r²SCAN predicts that MgHg2Zn2Te5 [I-4m2] has an effective mass of electrons of 0.08 m₀.

mBEEF predicts that CdPtH6 [R-3] has an effective mass of electrons of 0.30 m₀.

DFT-LDA predicts that CaO6Pd2Ra [No. 156] has an effective mass of electrons of 2.57 m₀.

rev-vdW-DF2 predicts that SSe5Sn3 [No. 156] has an effective mass of electrons of 0.27 m₀.

r²SCAN predicts that strontium orthosilicate [No. 70] has an effective mass of electrons of 0.43 m₀.

r²SCAN gives C3Sn2Ti [No. 186] an effective mass of electrons of 0.71 m₀.

SG4 predicts that Cl6CsNaSn2 [No. 146] has an effective mass of electrons of 1.21 m₀.

r²SCAN gives BLi2S4Sc [No. 82] an effective mass of electrons of 1.09 m₀.

r²SCAN predicts that AlGa2InN6Sc2 [No. 6] has an effective mass of electrons of 0.29 m₀.

r²SCAN predicts that CuS7Y3Zr [No. 186] has an effective mass of electrons of 0.60 m₀.

WC predicts that Li2MgSe3SnTe [No. 8] has an effective mass of electrons of 0.22 m₀.

r²SCAN predicts that TaMnCoAl [F-43m] has an effective mass of electrons of 1.05 m₀.

GGA-PBEsol predicts that HfIrLiSn [No. 216] (remark: doubtful: two programs disagree under PBEsol) has an effective mass of electrons of 5.67 m₀.

HLE17 predicts that BiGeSbSe4 [No. 160] has an effective mass of electrons of 0.47 m₀.

r²SCAN predicts that CsI5In4 [No. 87] has an effective mass of electrons of 0.47 m₀.

rev-vdW-DF2 predicts that Cs4TeHI [I4mm] has an effective mass of electrons of 0.35 m₀.

GGA-PBEsol predicts that SrZnC2O6 [R-3] has an effective mass of electrons of 0.96 m₀.

r²SCAN gives Cu2O2ScSe2Y [No. 99] an effective mass of electrons of 1.76 m₀.

HLE16 predicts that BaNbO6ScSr [No. 8] (remark: doubtful) has an effective mass of electrons of 0.92 m₀.

optB86b-vdW predicts that K2Sb2STe2Se [P1] has an effective mass of electrons of 0.40 m₀.

r²SCAN predicts that NaIrS2 [P-3m1] has an effective mass of electrons of 0.41 m₀.

r²SCAN predicts that GaInN5Y3 [No. 44] has an effective mass of electrons of 0.17 m₀.

r²SCAN predicts that PSb3Sn2Zn2 [No. 5] (remark: doubtful: the gap is so narrow that the bands may be inverted) has an effective mass of electrons of 0.03 m₀.

OFR2 predicts that K2La2SSe3 [No. 156] has an effective mass of electrons of 0.70 m₀.

AM05 gives SrAcAlO4 [I4mm] an effective mass of electrons of 0.54 m₀.

SOGGA gives ordered In0.5Al1.5O3 [No. 8] an effective mass of electrons of 0.33 m₀.

LDA+U gives F6InMnV [No. 149] (remark: doubtful) an effective mass of electrons of 8.80 m₀.

MVS gives Sr2PbO4 [I4/mmm] an effective mass of electrons of 0.41 m₀.

HSE predicts that Cl2CuLi4N [No. 71] has an effective mass of electrons of 0.51 m₀.

GGA-PBEsol predicts that KAgZnS2 [P2/c] (remark: doubtful: it relaxed to a cell whose proportions differ from the given one's by over 8%) has an effective mass of electrons of 0.36 m₀.

PBEsol+U gives ordered Mg0.6Zn0.4Se [No. 12] an effective mass of electrons of 0.25 m₀.

PBEsol+D3(BJ) gives HSbSi [No. 156] (remark: doubtful: it relaxed to a cell whose proportions differ from the given one's by over 8%) an effective mass of electrons of 0.23 m₀.